Computed values

When a substrate-free HfO2 film 8 cation layers thick, cut parallel to the (011) plane of the monoclinic P21/c crystal (37 Å² surface cell, 4 H2O added to each of the top and bottom faces) is calculated with one-shot HSE06 on r2SCAN+rVV10 orbitals and geometries (remark: not checked against measurements; some molecules are loosely bound and turn easily; sensitive to the arrangement of H), the shift in bulk-based ionization potential from the bare-slab value (averaged over both surfaces) is -1.14 eV.
We ran one-shot HSE06 on r2SCAN+rVV10 orbitals and geometries on a free-standing (101) film of 6 cation layers cut from polar orthorhombic (Pca21) ZrO2 (polar axis c, with 1 × (OH⁻ added on the positive face and H⁺ added on the negative face) per 37 Å² cell) (remark: not checked against measurements; sensitive to the arrangement of H) and found that its shift in bulk-based ionization potential from the bare-slab value (averaged over both surfaces) is -0.30 eV.
We ran one-shot HSE06 on r2SCAN+rVV10 orbitals and geometries on a free-standing (001)-cut membrane of rutile-structured TiO2 (P42/mnm) comprising 10 cationic layers (2×2 in-plane cell, uptake of 2 NH3 per face per 84 Å²) (remark: not checked against measurements; sensitive to the arrangement of H) and found that its shift in bulk-based ionization potential from the bare-slab value (averaged over both surfaces) is -0.60 eV.
When an unsupported monoclinic θ-Al2O3(001) film (C2/m, 6 cation layers) (indices based on a 11.8 × 2.9 × 5.6 Å unit cell, 2×1 supercell, coverage of 1 H2O per 34 Å² on each side) is calculated with one-shot HSE06 on r2SCAN+rVV10 orbitals and geometries (remark: not checked against measurements; sensitive to the arrangement of H), the shift in bulk-based ionization potential from the bare-slab value (averaged over both surfaces) is -1.16 eV.
We ran one-shot HSE06 on r2SCAN+rVV10 orbitals and geometries on a free-standing (111) slab of polar orthorhombic (Pca21) Hf0.5Zr0.5O2 with 5 cation layers (polar axis [001], Hf planes alternating with Zr planes, NH-for-O substitution at a coverage of 4 per 45 Å² on each surface) (remark: not checked against measurements; sensitive to the arrangement of H) and found that its shift in bulk-based ionization potential from the bare-slab value (averaged over both surfaces) is -1.68 eV.
We ran one-shot HSE06 on r2SCAN+rVV10 orbitals and geometries on a free-standing (100)-cut membrane of rutile-structured SnO2 (P42/mnm) comprising 6 cationic layers (2×1 in-plane cell, uptake of 2 HF per face per 30 Å²) (remark: not checked against measurements; sensitive to the arrangement of H) and found that its shift in bulk-based ionization potential from the bare-slab value (averaged over both surfaces) is 0.08 eV.